When an isolated slab with 6 metal-atom layers built from bulk ferroelectric Pca21 Hf0.5Zr0.5O2 in the (100) orientation (P ∥ c, alternating Hf/Zr planes, 2×1 cell, clean) is calculated with r2SCAN+rVV10 (remark: not checked against measurements), the polar displacement in the film's middle as a share of the bulk's (along the bulk's direction) is 81 %, the polar displacement of the cations relative to the anions in the film's middle (in-plane magnitude) is 0.236 Å and the polar displacement of the cations relative to the anions in the film's middle (toward the positive face) is 0.007 Å.
We ran r2SCAN+rVV10 on an isolated slab with 5 metal-atom layers built from bulk ferroelectric Pca21 HfO2 in the (111) orientation (polar along c, each face carrying 1 HCl per 45 Å² surface cell) (remark: not checked against measurements) and found that its polar displacement in the film's middle as a share of the bulk's (along the bulk's direction) is 73 %, its polar displacement of the cations relative to the anions in the film's middle (in-plane magnitude) is 0.212 Å and its polar displacement of the cations relative to the anions in the film's middle (toward the positive face) is 0.066 Å.